Calculated properties

At the r2SCAN level, a (110)-oriented LiAlTiO$_4$ surface in Imma (remark: may be polar) shows a surface energy σ of 1.3 J m⁻².
According to r2SCAN, V2Si in Pnma has an E$_f$ of -0.5 eV atom⁻¹.
At the r2SCAN level, lanthanum tungsten nitride (LaWN$_3$) in R3c shows an E$_f$ of -1.2 eV atom⁻¹.
At the HSE06 level, TlLaTe$_2$ in R$\bar{3}$m shows a theoretical direct band gap of 2.19 eV and a theoretical E$_g$^SOC of 1.24 eV.
At the r2SCAN level, PbMn$_7$O$_{12}$ in Im$\bar{3}$ shows a D$_{calc}$ of 6.38 g/cc, an E$_{compound}$ − E$_{competing}$ phases of 12 meV/atom, an energy of cohesion of 4.96 eV atom⁻¹ and a Fermi-level density of states of 0.13 per eV per atom.
According to r2SCAN, HoCu₁₁Si in C2/m, #12 has an elastic shear modulus of 52 GPa and an elastic modulus (E) of 139 GPa.
At the r2SCAN+rVV10 level, DyCoSn in Pnma shows a D$_{calc}$ of 9.17 g/cc, an E$_{compound}$ − E$_{competing}$ phases of 53 meV/atom and a Fermi-level density of states of 0.54 per eV per atom.
According to r2SCAN, a (10$\bar{1}$2)-oriented CaCe$_2$P$_3$ surface in P$\bar{3}$m1 (remark: on (10−12), N next to Ce, H to Ce and P) has a dissociation barrier of adsorbed NH$_3$ (r2SCAN) of 1.07 eV, an energy barrier for dissociating gaseous NH$_3$ on the surface (r²SCAN) of 0.23 eV and an energy of the NH$_3$ dissociation transition state with the r2SCAN functional of 0.235 eV.
At the G₀W₀@r2SCAN, before the exciton level, iodyl disulfate (S$_2$I$_2$O$_{11}$) in P2$_1$/c shows a theoretical E$_g$ (G0W0, no excitonic correction) of 5.37 eV.
At the r2SCAN level, a (100)-oriented La$_{11}$InGa$_{20}$O$_{48}$ surface in F222 shows a surface energy σ of 1.3 J m⁻².
At the r2SCAN level, La2CrO6 in C2/c shows an elastic shear modulus of 37 GPa and an elastic modulus (E) of 100 GPa.
At the r2SCAN level, SrRh2B2 in Fddd shows a net magnetic moment μ of 0.0 μB/atom.
At the r2SCAN level, the neutral Te vacancy (V$_\text{Te}$) in Li$_2$MgGeTe$_4$ in I$\bar{4}$2m shows a net moment change per monovacancy (ΔM$_{vac}$) of 0.00 Bohr magnetons.
According to r2SCAN, YPdTl in P$\bar{6}$2m has an E$_f$ of -0.7 eV atom⁻¹.
At the r2SCAN level, CoPt$_3$Si$_4$ in P2$_1$/m (nonmagnetic calculation) shows a mean atomic volume of 14 Å³ per atom.
According to HSE06, Cu2Al2TeS3 in C2 has a theoretical direct band gap of 2.44 eV, a theoretical E$_g$^SOC of 2.40 eV, a D$_{calc}$ of 4.06 g/cc and an E$_{compound}$ − E$_{competing}$ phases of 43 meV/atom.
According to r2SCAN, a (111)-oriented Sr$_3$GeO$_5$ surface in I4cm has a surface energy σ of 1.1 J m⁻².
According to r2SCAN, BaIrGa$_3$ in Cmcm has an E$_f$ of -0.5 eV atom⁻¹.
At the r2SCAN level, ZnBeGe2N4 in I-4 shows a B$_0$ of 197 GPa.
At the r2SCAN level, Mg$_8$Sn in Cmcm shows a B$_0$ of 42 GPa.
When LaTe (Fm-3m) is measured, the band gap is 0 eV (NaCl type, a metal, no gap). According to LDA, NaCl-type lanthanum monotelluride has a theoretical energy gap of 0.0 eV.
At the r2SCAN level, GaCrO$_3$ in R$\bar{3}$ shows an elastic shear modulus of 107 GPa and an elastic modulus (E) of 278 GPa.
According to r2SCAN+rVV10, 1T-silicon ditelluride has an elastic shear modulus of 12 GPa and an elastic modulus (E) of 32 GPa.
According to r2SCAN, a (001)-oriented TlAgS surface in Pnma has a surface energy σ of 0.2 J m⁻².
According to the study of doping limits (r2SCAN, against HSE06's band edges), SrMg$_2$Bi$_2$ in P$\bar{3}$m1 has an n-type pinning energy below the CBM of -0.37 eV and a lowest Fermi level attainable by p-type doping, referenced to the VBM of -0.33 eV.
According to r2SCAN, a (10$\bar{1}$1)-oriented LaMgNi$_2$Ge$_2$ surface in P$\bar{3}$m1 (nonmagnetic calculation) has a surface energy σ of 1.2 J m⁻².
At the r2SCANh level, pyrophanite (manganese metatitanate) in R$\bar{3}$ shows a theoretical energy gap of 3.1 eV.
According to r2SCAN+rVV10, columbite manganese(II) niobate has a B$_0$ of 152 GPa.
According to G₀W₀@r2SCAN, before the exciton, Cd$_2$BeO$_3$ in Cmc2$_1$ has a theoretical E$_g$ (G0W0, no excitonic correction) of 2.39 eV.
According to r2SCAN+rVV10, anhydrous sodium alum (NaAl(SO$_4$)$_2$) in C2/m has a mean atomic volume of 11 Å³ per atom.
At the HSE06 level, ZnFeGe$_2$O$_6$ in C2/c shows a net magnetic moment μ of 0.0 μB/atom.
According to r2SCAN, a dilute Ge impurity in ZrMoN in P4/nmm has a solution energy of Ge relative to its pure element of 1.08 eV, a ΔH$_{sol}$(Ge) at saturation of 1.70 eV and a change in crystal volume on incorporating a single germanium impurity of -1.1 Å³.